Calculated properties

LDA run on Ta₂O₅, film with its surfaces parallel to the (010) planes, thickness ≈ 13 Å, Se substituted for the outermost O finished: work function = 4.63 eV
GGA-PBE run on TaWN2 (space group Pmm2), Cl substituting for N (next to 4 Ta and 2 W), 1 in 16 (remark: doubtful: it includes the strain energy of another functional's geometry) finished: substitution energy = 6.01 eV
GGA-PBE run on CrSi (space group P63/mmc), (11-20) surface, 8.3 Å film finished: largest spin moment on one atom = 2.236 μB
GGA-PBEsol run on R-phase BiFeO₃ finished: largest spin moment on one atom = 3.389 μB [expt.: ordered moment 3.7 μB (perovskite, for Fe, neutron diffraction)]
GGA-PBE run on SnSi₃SSe₇ (space group P1) finished: volume = 28.7 Å³ per atom
HSE06@PBE run on GaAl₂PAs₂ (space group P3m1) finished: calculated smallest direct gap = 2.203 eV
GGA-PBE run on Ir₂PtPdSi₄ (space group Pm) finished: density of states within about 0.4 eV of the Fermi level = 0.168 states/eV per atom
GGA-PBEsol run on TiSiGe (space group C2/m) finished: volume = 14.8 Å³ per atom